Calculations on one He atom in a-LaAlO3 (at one cell's bottleneck, in a ring of 1 Al, 3 La and 4 O atoms, centred 1.21 Å from the nearest atom of the undisturbed glass, closest contact He to O 2.15 Å) with r²SCAN+rVV10 (remark: a learned potential made the glass; bonds of the glass change; the top is approximate, as no saddle converged) yield a length of the activated jump of 4.7 Å, a maximum net displacement of a glass atom in the jump over the barrier of 0.9 Å, a single-jump E_a from the less stable side (coarser settings) of 0.51 eV and a saddle-point energy of that single hop relative to its lower-energy endpoint (lower-precision settings) of 1.04 eV.

Calculations on one H2 molecule in a-Ta3N5 (at one cell's bottleneck, in a ring of 4 Ta and 4 N atoms, centred 1.98 Å from the nearest atom of the undisturbed glass, closest contact H to N 1.89 Å) with r²SCAN+rVV10 (remark: a learned potential made the glass; for the intact gas, which may also react with the glass) yield a length of the activated jump of 2.3 Å, a maximum net displacement of a glass atom in the jump over the barrier of 0.5 Å, a single-jump E_a from the less stable side (coarser settings) of 0.51 eV and a saddle-point energy of that single hop relative to its lower-energy endpoint (lower-precision settings) of 0.91 eV.

Calculations on one H2 molecule in a-SnO2 (at one cell's bottleneck, in a ring of 4 Sn and 4 O atoms, centred 1.82 Å from the nearest atom of the undisturbed glass, closest contact H to O 1.87 Å) with r²SCAN+rVV10 (remark: a learned potential made the glass; bonds of the glass change; for the intact gas, which may also react with the glass) yield a length of the activated jump of 3.1 Å, a maximum net displacement of a glass atom in the jump over the barrier of 0.5 Å, a single-jump E_a from the less stable side (coarser settings) of 0.40 eV and a saddle-point energy of that single hop relative to its lower-energy endpoint (lower-precision settings) of 0.69 eV.

Calculations on one H2 molecule in a-In2O3 (at one cell's bottleneck, in a ring of 3 In and 3 O atoms, centred 1.84 Å from the nearest atom of the undisturbed glass, closest contact H to O 1.87 Å) with r²SCAN+rVV10 (remark: a learned potential made the glass; for the intact gas, which may also react with the glass; a lower path may be missing) yield a length of the activated jump of 3.0 Å, a maximum net displacement of a glass atom in the jump over the barrier of 0.3 Å, a single-jump E_a from the less stable side (coarser settings) of 0.66 eV and a saddle-point energy of that single hop relative to its lower-energy endpoint (lower-precision settings) of 1.14 eV.

Calculations on one N2 molecule in borosilicate glass (BSG) with 4 B atoms per 15 Si atoms (Si30B8O72 cell) (at one cell's bottleneck, in a ring of 6 Si, 2 B and 8 O atoms, centred 1.99 Å from the nearest atom of the undisturbed glass, closest contact N to O 2.64 Å) with r²SCAN+rVV10 (remark: the glass is a bond-switching model) yield a length of the activated jump of 5.7 Å, a maximum net displacement of a glass atom in the jump over the barrier of 0.2 Å, a single-jump E_a from the less stable side (coarser settings) of 0.75 eV and a saddle-point energy of that single hop relative to its lower-energy endpoint (lower-precision settings) of 0.96 eV.

With r²SCAN+rVV10, we obtain for one H2O molecule in a-La2Si2O7 (at one cell's bottleneck, in a ring of 2 La, 4 Si and 6 O atoms, centred 1.7 Å from the nearest atom of the undisturbed glass, closest contact H to O 1.52 Å) (remark: a learned potential made the glass; for the intact gas, which may also react with the glass; a lower path may be missing) a length of the activated jump of 3.9 Å, a maximum net displacement of a glass atom in the jump over the barrier of 1.1 Å, a single-jump E_a from the less stable side (coarser settings) of 0.86 eV and a saddle-point energy of that single hop relative to its lower-energy endpoint (lower-precision settings) of 1.84 eV.

With r²SCAN+rVV10, we obtain for one N2 molecule in amorphous GeSe2 (at one cell's bottleneck, centred 2.51 Å from the nearest atom of the undisturbed glass, closest contact N to Se 2.97 Å) (remark: a learned potential made the glass) a length of the activated jump of 5.1 Å, a maximum net displacement of a glass atom in the jump over the barrier of 1.0 Å, a single-jump E_a from the less stable side (coarser settings) of 0.18 eV and a saddle-point energy of that single hop relative to its lower-energy endpoint (lower-precision settings) of 0.85 eV.

With r²SCAN+rVV10, we obtain for one NO molecule in amorphous SiO2 with one OH group to six Si (modelled as Si36O75H6) (at one cell's bottleneck, in a ring of 7 Si and 7 O atoms, centred 2.02 Å from the nearest atom of the undisturbed glass, closest contact O to H 2.38 Å) (remark: the glass is a bond-switching model; the search can miss sites where the gas takes an electron or reacts; the top is approximate, as no saddle converged) a length of the activated jump of 4.8 Å, a maximum net displacement of a glass atom in the jump over the barrier of 1.3 Å, a single-jump E_a from the less stable side (coarser settings) of 0.30 eV and a saddle-point energy of that single hop relative to its lower-energy endpoint (lower-precision settings) of 1.02 eV.